Calculated properties

1. lone Cr adatom at a step of Pt(100) whose edge runs along a close-packed row: DFT (PBEsol) (remark: the same calculation in r2SCAN+rVV10 missed its lab check on barriers) hopping barrier along the step's foot 0.750 eV, barrier for descending the step by a hop, from its upper edge 1.172 eV, barrier for descending the step by exchange, from its upper edge 0.524 eV
2. the aqueous reaction SiF(OH)2(CH3) + H3PO4 → CH4 + SiF(OH)2(OP(O)(OH)2), undissociated molecules at 1 mol/L in pure water, no explicit solvent: LC-ωPBE-D3(BJ)/SMD//B3LYP-D4 (remark: checked against only a few measurements) Gibbs energy of reaction at 25 °C -77.6 kJ/mol
3. cubic Ta (elemental tantalum) (space group Im-3m), W randomly substituted for Ta, 25.0 per 100 lattice sites: DFT (PBEsol) density 17.8 g/cm³, volume change from the perfect crystal with as many sites (uncertain by 0.5 points or more) -3.3 %
4. wurtzite AlN (space group P63mc), K on Al's site, net spin 0 μB at charge 0 and 1 μB at charge -1: DD-r²SCAN (remark: the spin is unsure; may be a broken-symmetry spin state; such values missed their lab check) emission width at 0 K (electron capture at charge 0) 0.52 eV, emission width at 0 K (hole capture at charge -1) 0.52 eV
5. amorphous oxide with a metal composition of In:Ga:Zn = 4:2:3, In atom (bonded to 5 O; 3.97 Å from the defect) at an O vacancy holding two H (charge 0; as two H on metals; the missing O was bonded to 1 In, 1 Ga and 2 Zn; nearest metals Ga at 1.6 Å, Zn at 1.9 Å, In at 2.5 Å, Zn at 2.7 Å and Zn at 3.4 Å): r2SCAN meta-GGA (remark: not checked against measurements; a learned potential made the glass; with the core hole its sign may differ) initial-state In 1s binding-energy shift (relative to its element's mean in the defect-free film) 0.30 eV, initial-state In 1s binding-energy shift (relative to the same atom without the defect) 0.17 eV
6. amorphous In-Ga oxide (In:Ga = 1:2), O atom (bonded to 3 In and 1 Ga; 3.88 Å from the defect) at interstitial H (charge -1; as a hydroxyl; nearest metals Ga at 2.4 Å, Ga at 2.6 Å, In at 2.7 Å, Ga at 2.9 Å and In at 2.9 Å): HSE06 on r²SCAN geometries (remark: such values missed their lab check; a learned potential made the glass; metals trap two of the electrons, and in HSE06 such forms are almost never as stable as charge +1; includes a lasting rearrangement of the glass) quadrupole coupling C_Q of ¹⁷O -1.96 MHz
7. atomic Cl adsorbed on Ni/Si-terminated NiSi(111) precovered with 2.6 PF3 per nm², 1.16 nm² cell: rev-vdW-DF2 shortest bond from adsorbate Cl to surface Si 2.12 Å
8. pristine Ge(100) in the p(2×2) buckled-dimer reconstruction after an uptake of 3.1 HCl nm⁻², recoil ejection of Cl from the surface, kick along the outward normal to the Cl atom, which has 1 Cl-Ge bond to the surface and is outermost, 1.28 nm² cell at 0 K, one trajectory after a recoil of 4.051 eV: r²SCAN molecular dynamics greatest force pulling the Cl back 2.24 eV/Å, rise of the Cl at the greatest force 0.58 Å, angle of its flight from the normal (as the Cl comes clear) 20 degrees, kinetic energy of its lateral motion (as the Cl comes clear) 0.06 eV, kinetic energy of the slab (as the Cl comes clear) 0.13 eV, largest displacement in the slab (as the Cl comes clear) 0.38 Å
9. amorphous indium zinc oxide with an atomic In:Zn ratio of 2:1, O atom (bonded to 4 In; 3.05 Å from the defect) at an O vacancy holding two H (charge 0; as two H on metals; the missing O was bonded to 3 In and 1 Zn; nearest metals In at 2.0 Å, In at 2.1 Å, In at 2.4 Å, Zn at 2.7 Å and In at 3.3 Å): r2SCAN meta-GGA (remark: such values missed their lab check; a learned potential made the glass) quadrupole coupling C_Q of ¹⁷O 2.63 MHz, field-gradient asymmetry η 0.54
10. WOCl4 + H2S → W(OH)(SH)Cl4 (addition, gas phase): transition-state theory with Eckart tunneling on r²SCAN-D4//ωB97X-D3(BJ) (remark: not checked against measurements; may be far slower at low pressure) log10 of the rate constant in cm³ molecule⁻¹ s⁻¹ (100 °C, high-pressure limit) -25.8, log10 of the rate constant in cm³ molecule⁻¹ s⁻¹ (200 °C, high-pressure limit) -23.3, log10 of the rate constant in cm³ molecule⁻¹ s⁻¹ (300 °C, high-pressure limit) -21.6, log10 of the rate constant in cm³ molecule⁻¹ s⁻¹ (400 °C, high-pressure limit) -20.3
11. (101) face of α-cristobalite (SiO2) bearing 4.9 single silanols (≡Si–OH) per square nanometre, reaction O-H* + Sn(OMe)4 → O-Sn(OMe)3* + MeOH (first ligand exchange), 1.63 nm² cell: r²SCAN+rVV10 highest occupied level of the slab (before the step, relative to vacuum) -8.31 eV, lowest unoccupied level of the slab (before the step, relative to vacuum) -1.60 eV, change in the cell's outward dipole (at the transition state, from the surface before the step) 0.32 e Å
12. lone Mn ad-atom on Pd(100): r²SCAN+rVV10 (remark: this method missed its lab check on metal adatoms; the slab's magnetism may be an artefact) adsorption energy from the free atom (negative if bound) -4.236 eV
13. hexagonal VN (vanadium(III) nitride) (space group P-6m2), substitutional Sc on the vanadium site: PBEsol on r²SCAN geometries (remark: not checked against measurements) solution energy (against bulk Sc and bulk V) 1.21 eV
14. cubic NbN (niobium(III) nitride) (space group Fm-3m), under a constant hydrostatic pressure of 8 GPa, in tension along [100], other stresses relaxed, stress and strain counted from the hydrostatic state: r2SCAN meta-GGA (remark: in r2SCAN the structure is unstable, or nearly so, even before it's strained) volume change (at 1% tensile strain) 0.7 %, volume change (at 2.5% tensile strain) 1.6 %, volume change (at 5% tensile strain) 3.3 %, volume change (at 7.5% tensile strain) 4.8 %, volume change (at 10% tensile strain) 6.4 %, volume change (at 12.5% tensile strain) 7.9 %
15. amorphous oxide with a metal composition of In:Ga:Zn = 3:1:1, O atom (bonded to 3 In; 2.68 Å from the defect) at an O vacancy holding one H (charge +1; as H on metal; the missing O was bonded to 4 In; nearest metals In at 2.1 Å, In at 2.3 Å, In at 2.3 Å, In at 2.5 Å and In at 3.1 Å): HSE06 on r²SCAN geometries (remark: such values missed their lab check; a learned potential made the glass) quadrupole coupling C_Q of ¹⁷O 6.15 MHz
16. amorphous Ga-Zn oxide (Ga:Zn = 1:1), O atom (bonded to 2 Ga and 2 Zn; to 2 Ga and 1 Zn without the defect; 2.90 Å from the defect) at interstitial H (charge +1; as a hydroxyl; nearest metals Zn at 2.5 Å, Ga at 2.5 Å, Zn at 2.5 Å, Zn at 2.6 Å and Ga at 2.8 Å): r2SCAN meta-GGA (remark: not checked against measurements; a learned potential made the glass; includes a lasting rearrangement of the glass; without the cell's charged background, about 0.2 eV higher per unit of positive charge; with the core hole its sign may differ) initial-state O 1s binding-energy shift (relative to its element's mean in the defect-free film) 0.84 eV, initial-state O 1s binding-energy shift (relative to the same atom without the defect) 0.41 eV
17. Ir(CH2CHCH2)(CO)* on Ir(100): RPBE//rev-vdW-DF2 (remark: the same calculation in rev-vdW-DF2 missed its lab check) formation energy (against Ir(s), CH4(g), H2O(g) and H2(g)) 4.15 eV
18. rock-salt lead monoselenide (space group Fm-3m), substitutional Br on the Se site: DD-RSH-CAM (remark: a further charge may be stable; this method missed its lab check) highest stable charge 1 e, lowest stable charge 0.00 e
19. amorphous oxide with a metal composition of In:Ga:Zn = 1:3:2, O atom (bonded to 1 In, 2 Ga and 1 Zn; 2.70 Å from the defect) at an O vacancy holding two H (charge 0; as two H on metals; the missing O was bonded to 1 Ga and 3 Zn; nearest metals Zn at 1.7 Å, Zn at 2.0 Å, Ga at 2.3 Å, Zn at 2.9 Å and Ga at 3.2 Å): r2SCAN meta-GGA (remark: such values missed their lab check; a learned potential made the glass) quadrupole coupling C_Q of ¹⁷O 2.72 MHz, field-gradient asymmetry η 0.49
20. GaN(0001) at θ(Cl) = 0.75 ML with respect to top-layer Ga, ligand transfer Cl* + HCOOH → HCOO* + HCl, which hands HCOO to a top Ga atom (originally bonded to 3 N and 2 Cl), 1.05 nm² cell: rev-vdW-DF2//r²SCAN+rVV10 (remark: not checked against measurements; other bonds change too; the polar slab has an unscreened field) reaction energy (from the separated reactants to the adsorbed products, before desorption) 0.64 eV
21. an N vacancy with added H near the interface of HfO2 on GaN(0001), 1.5 Å into the GaN from interface 1, the Ga face, (0001), of GaN against HfO2: r2SCAN meta-GGA (remark: one site in one model; includes a wider rearrangement of the stack; its depth differs with its charge; not checked against measurements) binding energy (positive if bound) relative to a free H atom (charge 0 before and after) 2.80 eV, binding energy (positive if bound) relative to a free H atom (charge -1 before and after) 2.08 eV, binding energy (positive if bound) relative to a free H atom (charge -2 before and after) 2.61 eV
22. cubic Mo3Al (space group Pm-3n), substitutional In on the Al site: r2SCAN meta-GGA (remark: not checked against measurements) solution energy (against bulk In and bulk Al) 1.67 eV
23. monolayer MoS2 capped with amorphous SiO2, Si atom (bonded to 4 O at 1.57 to 1.77 Å; 3.4 Å from the defect's centre; 4.5 Å into the amorphous SiO2 from the interface) at an O vacancy (charge +2; 2.7 Å into the amorphous SiO2 from the interface) in a stack: PBEsol ΔSCF on HSE06+D3(BJ) geometries (remark: atoms' shifts narrowly missed their lab check; one small model of the interface; atoms move off their sites; not converged with the cell's size; the frozen core made Si's shifts 12% too large in test molecules) core-level Si 2p binding-energy shift (relative to the same atom without the defect) 1.60 eV, initial-state part of the Si 2p shift (relative to the same atom without the defect) 1.69 eV, final-state (screening) part of the Si 2p shift (relative to the same atom without the defect) -0.09 eV
24. Al-doped diamond (Fd-3m) with [Al] = 5.5×10²¹ cm⁻³ (3.12 at.% on C sites), periodic array of neutral dopants, at the undoped r2SCAN lattice, no spin-orbit coupling: LAK on r²SCAN geometries (remark: not checked against measurements; its carriers are neither clearly free nor bound; the valence band edge is ill-defined) calculated mean energy of the impurity band in the gap (above the valence band edge) 0.26 eV, calculated bottom of the impurity band in the gap (above the valence band edge) -0.41 eV, calculated top of the impurity band in the gap (above the valence band edge) 0.89 eV, filling of the impurity band in the gap 59 %, share on Al of the impurity band in the gap 13 %, share on Al's neighbors of the impurity band in the gap 37 %
25. bare Rh(111) substrate, ordered monolayer of the alkyne C10H18 (R-C≡CH → RCC* + ½ H2, R = octyl), 5.36 molecules per nm², 1 per cell: optB88-vdW on rev-vdW-DF2 geometries (remark: not checked against measurements) reaction energy per molecule (from the uncoated surface and the gas, negative if favourable) -2.67 eV
26. reaction Sc(N(CH3)2)3* → Sc(CH3NCH2)(N(CH3)2)2* + H* on Al/Sc-terminated Al3Sc(111) precovered with 6.9 CH3 per nm², 2.03 nm² cell: RPBE//rev-vdW-DF2 (remark: the reactant is unbound in this method, so this means little) activation barrier from the adsorbed reactant 1.56 eV
27. cleavage of the B–O bond of [BF3-OSiH3]⁻ (a cluster model for borosilicate glass) by OH⁻ in water, 3 further explicit waters, etchant at 1 mol/L, direct path with no adduct: DLPNO-CCSD(T)/CBS//B3LYP-D4 plus ωB97M-V/SMD solvation (remark: this method missed its lab check; continuum solvation is poor at so high a charge) Gibbs energy of the reactant complex relative to the separated reactants (25 °C) 33.7 kJ/mol, Gibbs energy of the transition state relative to the separated reactants (B-O forms, B-O breaks and H transfer, 25 °C) 194.4 kJ/mol, Gibbs energy of the product complex relative to the separated reactants (25 °C) 4.2 kJ/mol
28. Pt in place of one N atom 4.3 Å below the TiN(100) surface: r²SCAN+rVV10 on rescaled rev-vdW-DF2 geometries (remark: the same calculation in rev-vdW-DF2 missed its lab check on pure metals) substitution energy (Pt taken from solid Pt, N returned to gaseous NH3 minus 3/2 H2) 6.60 eV
29. Zn replacing Hf near the interface of an amorphous HfO2 layer on amorphous InGa3Zn2O8, 5.6 Å into the amorphous HfO2 from interface 2, at a site bonded to 7 O: r2SCAN meta-GGA (remark: one site in one model; a metastable level in HSE06; the glass itself may hold the carrier; includes a wider rearrangement of the stack; involves a charge at which the stack's own anions bond to each other; not converged with the cell's size; the same calculation in HSE06 missed its lab check) transition level above valence band of amorphous InGa3Zn2O8 (0/-1) 0.42 eV
30. HfO2(-111) (monoclinic, clean surface), surface O atom (bonded to 3 Hf, and to Mg of the adsorbate; 0.6 Å below the adsorbate-free surface's top heavy atom; one of 2 alike) beside intact adsorbed MgCp2, coverage 0.76 per nm²: PBEsol ΔSCF on r²SCAN+rVV10 geometries (remark: its lab check passed, but had no case like this; partly dissociated, with a bond stretched by over 18%) core-level O 1s binding energy (from the vacuum level of the adsorbate-free surface, calibrated to one measured line) 535.31 eV, core-level O 1s binding-energy shift (relative to the substrate's own line) -0.34 eV
31. atomic nitrogen occupying a subsurface interstice of silicon/titanium-terminated Ti5Si3(0001), the most weakly bound atom of an adsorbed layer of 4.2 N atoms/nm² (2 per cell), with the others left on the surface, most stable site 2.15 to 4.3 Å deep: rev-vdW-DF2 (remark: this method missed its lab check on pure metals; reference state: metastable, as a structure with one of the layer's atoms under the surface lies lower) energy relative to N on the surface -3.32 eV
32. heavily silicon-doped AlAs (F-43m, 1.4×10²¹ dopant atoms/cm³ on 6.25% of the arsenic sites), periodic array of neutral dopants, at the undoped r2SCAN lattice: r2SCAN meta-GGA (remark: the same calculation in HSE06 missed its lab check) change from spin-orbit coupling in the optical effective mass (undoped host with as many holes in rigid bands) 22 %